formula	space group	theory	formation energy [eV per atom]
Bi$_{3}$RhCa$_{3}$	Pnma, orthorhombic	r2SCAN+rVV10	-0.75
ScZr3N5	Cm	r2SCAN meta-GGA	-1.83
Mo$_{2}$Sr$_{2}$O$_{5}$	Cmmm, orthorhombic	r2SCAN meta-GGA	-2.41
Cr$_{2}$V$_{2}$O$_{10}$BP	C2, monoclinic	r2SCANh	-2.61
Ca$_{2}$GaC$_{2}$N$_{5}$	P2$_{1}$/m, monoclinic	r2SCAN meta-GGA	-0.88
Cu3Si4CO12F2	P-1	r2SCAN+U+rVV10	-2.27
V3W5Cu2	P-3	r2SCAN meta-GGA	-0.04
TaAgSb$_{2}$Te$_{6}$	P$\bar{1}$, triclinic	r2SCAN+rVV10	-0.16